Simulation summary

PBEsol on HSE06 geometries run on InGaZnO4 (P2/m), Al-vacancy pair (AlGa–VZn), Ga and Zn ordered in rows, charge -1, spin 1/2, about C1 symmetry, nucleus: Ga with 5 O at 1.87 to 2.15 Å, 1.9 Å from the atom with the most spin (remark: this charge is never the stable one; the isotropic part lacks core polarization) finished: gallium-69 contact hyperfine constant = -79.7 MHz, dipolar hyperfine coupling T(⁶⁹Ga) (A∥ = A_iso + 2T) = -1.15 MHz
HSE06 run on monoclinic Ga2O3, Si-vacancy pair (SiGa–VGa), charge -1, spin 1/2, on the Ga site with 4 O at a mean 1.84 Å and the Ga site with 4 O at a mean 1.84 Å, about Cs symmetry, nucleus: Ga with 6 O at 1.91 to 2.12 Å, 2.01 Å from the atom with the most spin (remark: this charge is never the stable one; the isotropic part lacks core polarization) finished: gallium-69 contact hyperfine constant = -79.3 MHz, dipolar hyperfine coupling T(⁶⁹Ga) (A∥ = A_iso + 2T) = 0.73 MHz
DD-PBE0 on HSE06 geometries run on GaN, Ge on the N site (GeN), charge +2, spin 3/2, about C3v symmetry, nucleus: Ga with 3 N at 1.90 Å and 1 Ge at 2.39 Å, 2.39 Å from the atom with the most spin, mean of 3 alike (remark: the isotropic part lacks core polarization) finished: gallium-69 contact hyperfine constant = -24.0 MHz, dipolar hyperfine coupling T(⁶⁹Ga) (A∥ = A_iso + 2T) = 17.6 MHz
r2SCAN on HSE06 geometries run on GaP, O on the P site (OP), charge 0, spin 1/2, about C3v symmetry, nucleus: Ga with 4 P at 2.36 Å, 3.87 Å from the atom with the most spin, mean of 3 alike (remark: the isotropic part lacks core polarization; in a test radical the isotropic part was over 25% off the all-electron value) finished: gallium-69 contact hyperfine constant = 112 MHz, dipolar hyperfine coupling T(⁶⁹Ga) (A∥ = A_iso + 2T) = 5.38 MHz
HSE06 run on GaAs, Ga vacancy defect (VGa), charge -2, spin 1/2, about C3v symmetry, nucleus: Ga with 4 As at 2.44 to 2.49 Å, 5.97 Å from the atom with the most spin, mean of 3 alike (remark: sensitive to the k-mesh; the isotropic part lacks core polarization) finished: gallium-69 contact hyperfine constant = 33.9 MHz, dipolar hyperfine coupling T(⁶⁹Ga) (A∥ = A_iso + 2T) = 4.69 MHz